When RbKTl2Cu4Te4 in C2/m is calculated with GGA-PBEsol, the Cu-site bond length averaged over the 3 nearest neighbours is 2.535 Å.